Simulation summary

formula & case & theory & remark & result \\
\hline
amorphous Al$_2$O$_3$ surface bearing 7.2 OH groups per nm² & reaction Mo(C6H6)2 → Mo(C6H6)* + C6H6 at a full inhibitor layer of aniline (bound by aniline + OH* → C6H6N* + H2O; 4.5 per nm²), less one molecule per cell,, surface cell area 1.11 nm² & optB88-vdW//r²SCAN+rVV10 & not checked against measurements; a structure isn't fully relaxed; from a constrained structure, not a true saddle; one patch of a glass that a learned potential made; the constraint may raise the top; the slab has a lower form & energy of the transition state with respect to the separated reactants 4.16 eV; ΔE$_{TS}$ = E$_{TS}$(with inhibitor) − E$_{TS}$(without inhibitor), best site on each surface 3.54 eV \\
amorphous HfO$_2$ surface bearing 6.7 OH groups per nm² & reaction HfCl4 → HfCl3* + Cl* at a full inhibitor layer of 2,2,6,6-tetramethyl-3,5-heptanedione (enol) (bound by Hthd + OH* → C11H19O2* + H2O; 1.7 per nm²), less one molecule per cell,, surface cell area 1.19 nm² & r²SCAN+rVV10 & not checked against measurements; one patch of a glass that a learned potential made & energy of the transition state with respect to the separated reactants -2.31 eV; activation barrier relative to the adsorbed state 0.36 eV; ΔE$_{TS}$ = E$_{TS}$(with inhibitor) − E$_{TS}$(without inhibitor), best site on each surface -0.04 eV; reaction energy to the adsorbed products, relative to the separated reactants -2.83 eV \\
pristine W(110) & reaction Hf(NMe2)4 → Hf(NMe2)3* + NMe2* (Hf(NMe2)4 = tetrakis(dimethylamido)hafnium) at a full inhibitor layer of butylphosphonic acid (bound by BuPO3H2 → PC4H10O3* + ½ H2; 5.4 per nm²), less one molecule per cell,, surface cell area 1.48 nm² & optB88-vdW//r²SCAN+rVV10 & not checked against measurements; from a constrained structure, not a true saddle; the inhibitors move aside, over an unknown barrier; the reference layer relaxed to a lower form & energy of the transition state with respect to the separated reactants 7.84 eV; activation barrier relative to the adsorbed state 8.74 eV; ΔE$_{TS}$ = E$_{TS}$(with inhibitor) − E$_{TS}$(without inhibitor), best site on each surface 10.80 eV \\
bare Cu(111) & reaction Hf(NMe2)4 → C8H23HfN4* + H* (by C-H scission; Hf(NMe2)4 = tetrakis(dimethylamido)hafnium) at a full inhibitor layer of pyridine (bound by pyridine → C5H4N* + ½ H2; 4.7 per nm²), 1.48 nm² cell & r²SCAN+rVV10 & not checked against measurements; the inhibitors move aside, over an unknown barrier & energy of the transition state with respect to the separated reactants 1.92 eV; activation barrier relative to the adsorbed state 2.57 eV \\
clean (001) surface of C54-type TiSi$_2$ & reaction MoCl5 → MoCl4* + Cl* at a full inhibitor layer of trimethoxy(propyl)silane (bound by Si(nPr)(OMe)3 → SiC5H13O2* + CH3O*; 1.3 per nm²), less one molecule per cell,, surface cell area 1.57 nm² & r²SCAN+rVV10 & not checked against measurements; from a constrained structure, not a true saddle; the slab has a lower form & energy of the transition state with respect to the separated reactants -7.90 eV; activation barrier relative to the adsorbed state 0.11 eV; ΔE$_{TS}$ = E$_{TS}$(with inhibitor) − E$_{TS}$(without inhibitor), best site on each surface -0.64 eV \\
phosphosilicate glass with one P to eight Si (modelled as Si32P4O74) & reaction P-O + H2 → P-H + H-O of one molecule with one P-O bond, at one 1.57 Å bond picked as typical, with the attacked P bonded to 4 O, and the leaving O to 1 P and 1 Si at an angle of 153° to the bond & r²SCAN+rVV10 & barely checked against measurements; the glass is a bond-switching model; probably about 0.2 eV too low, to judge by coupled cluster on molecules; the highest of 2 saddles; the H passes by way of another atom; a higher saddle may lie on the way & TS energy (relative to the isolated molecule and bare glass) 2.33 eV; reaction barrier measured from the molecule's most stable state beside the bond 2.47 eV \\
bare Ru(0001) & reaction HfCl4 → HfCl3* + Cl* at a full inhibitor layer of CF3COOH (bound by CF3COOH → C2O2F3* + ½ H2; 6.3 per nm²), 1.57 nm² cell & optB88-vdW//r²SCAN+rVV10 & not checked against measurements; the inhibitors move aside, over an unknown barrier & energy of the transition state with respect to the separated reactants 2.00 eV; activation barrier relative to the adsorbed state 2.45 eV; ΔE$_{TS}$ = E$_{TS}$(with inhibitor) − E$_{TS}$(without inhibitor), best site on each surface 4.24 eV; reaction energy to the adsorbed products, relative to the separated reactants -0.45 eV \\
amorphous SiO2 with 4.1 OH per nm² & reaction O-[C6H15Si]* + Hf(NMe2)4 → O-Hf(NMe2)3* + [C6H15Si]NMe2 (Hf(NMe2)4 = tetrakis(dimethylamido)hafnium) at a full inhibitor layer of butyl(dimethylamino)dimethylsilane (bound by SiMe2(nBu)(NMe2) + H* → SiC6H15* + C2H7N; 2.1 per nm²), less one molecule per cell,, 1.45 nm² cell & HSE06-D3(BJ)//r²SCAN+rVV10 & not checked against measurements; an unconfirmed saddle; one patch of a glass that a learned potential made; the slab has a lower form & energy of the transition state with respect to the separated reactants 0.95 eV; activation barrier relative to the adsorbed state 2.15 eV \\